crystal	space group	functional	result
Ba6Au3O	Cmc21, orthorhombic	r²SCAN	average Bader charge of Ba 1.12 e; average Bader charge of Au -1.74 e; average Bader charge of O -1.49 e
Ta9NbSeS3	P4mm	r2SCAN+rVV10	average Bader charge of Ta 0.40 e; average Bader charge of Nb 0.85 e; average Bader charge of Se -0.95 e; average Bader charge of S -1.16 e